Computed values

MACE-MPA-0 (machine-learned potential) gives Mg₂Ni (C2/m) (pressurized to 20 GPa) an enthalpy with the P6222 phase taken as zero of 416.3 meV atom⁻¹.

GFN1-xTB (tight binding) predicts that Ti₄CN₃ (P4/mmm) (uniaxial strain ε = -1% along [001]) has a mean atomic volume of 9 Å³/atom.

PBE predicts that LiCaAlP₂ (Pmmm) has a formation energy of -0.3 eV per atom.

HSE06@PBE gives InAlSb2 (R3m) (-1% uniaxial strain along [0001]) a theoretical minimum direct band gap of 0.845 eV.

LDA+SOC predicts that MoSeTe (P-6m2) (sheared by +3% between the [11-20] and [0001] axes) has a theoretical minimum direct band gap of 0.351 eV.

PBEsol gives CoTi (Pm-3m) a near-Fermi-level density of states (DOS, window half-width ≈ 0.2 eV) of 1.009 states/eV per atom, a spin polarisation near the Fermi level of 22.28 % and a maximum local spin moment of 0.821 μ_B.

MACE-MPA-0 (machine-learned potential) predicts that CoNi₂Si₂ (I4/mmm) (pressurized to 3 GPa) has a mean atomic volume of 12 Å³/atom.

r2SCAN predicts that Cu4MgPb (P-6m2) (at 10 GPa) has a mean atomic volume of 14 Å³/atom.